Calculated properties

crystal & system & functional & tensile stress at 0% strain [GPa] & tensile stress at 3% strain [GPa] & tensile stress at 6% strain [GPa] & tensile stress at 9% strain [GPa] & tensile stress at 12% strain [GPa] \\
\hline
substitutionally Cl-doped Σ5 (310)[001] symmetric tilt GB in fcc Cu & one Cl atom per 0.20 nm² of boundary, pulled along its normal at 0 K with the lateral lattice held, 40-site bicrystal 3.6 Å across at its narrowest with boundaries 12 Å apart, strain counted from the clean bicrystal's length, tension positive & r²SCAN & -6.2 & -0.6 & 3.9 & 7.5 & 8.7 \\